crystal; symmetry; case; theory; remark; result
ordered Cd0.5Zn0.5S; #26; p-type carriers; r2SCAN+SOC; -; "highest power factor over relaxation time (300 K) 10 ×10¹⁰ W/(m K² s); highest power factor over relaxation time (600 K) 31 ×10¹⁰ W/(m K² s); highest power factor over relaxation time (900 K) 54 ×10¹⁰ W/(m K² s)"
VCu3Te2Se2; #35; negative charge carriers (e⁻); r2SCAN+SOC; The undoped crystal's own electrons and holes change the coefficient by 10 μV/K or more up to 10¹⁸ per cm³ at 600 K and up to 10²⁰ at 900 K, and the second set's often at heavier doping and lower temperature too. Those values, of which some even have their sign reversed, hang on the gap, and on giving electrons and holes the same relaxation time. r2SCAN usually makes a gap too narrow; "highest power factor over relaxation time (300 K) 16 ×10¹⁰ W/(m K² s); highest power factor over relaxation time (600 K) 32 ×10¹⁰ W/(m K² s); highest power factor over relaxation time (900 K) 40 ×10¹⁰ W/(m K² s)"
SnZrMg2O6; #146; negative charge carriers (e⁻); r2SCAN+SOC; -; highest power factor over relaxation time (with a coefficient of at least 100 microvolt per K, 300 K) 13 ×10¹⁰ W/(m K² s)
rubidium tetraiodozincate; #11; p-type carriers; r2SCAN+SOC; -; "highest power factor over relaxation time (300 K) 6.6 ×10¹⁰ W/(m K² s); highest power factor over relaxation time (600 K) 16 ×10¹⁰ W/(m K² s); highest power factor over relaxation time (900 K) 20 ×10¹⁰ W/(m K² s)"
GaF2; #15; p-type carriers; HSE06+SOC; -; "highest power factor over relaxation time (300 K) 8.7 ×10¹⁰ W/(m K² s); highest power factor over relaxation time (600 K) 18 ×10¹⁰ W/(m K² s); highest power factor over relaxation time (900 K) 25 ×10¹⁰ W/(m K² s)"
NH4BeF3; P21/c; holes; r2SCAN+SOC; The holes are so heavy that they may hop rather than move in bands, which the calculation assumes; "highest power factor over relaxation time (300 K) 7.6 ×10¹⁰ W/(m K² s); highest power factor over relaxation time (600 K) 7.3 ×10¹⁰ W/(m K² s); highest power factor over relaxation time (900 K) 6.6 ×10¹⁰ W/(m K² s)"
LiSi2B; #137; p-type carriers; r2SCAN+SOC; -; highest power factor over relaxation time (with a coefficient of at least 100 microvolt per K, 300 K) 2.1 ×10¹⁰ W/(m K² s)
Rb3CuO2; P21/c; electrons; HSE06+SOC; -; "highest power factor over relaxation time (300 K) 3.5 ×10¹⁰ W/(m K² s); highest power factor over relaxation time (600 K) 9.9 ×10¹⁰ W/(m K² s); highest power factor over relaxation time (900 K) 17 ×10¹⁰ W/(m K² s)"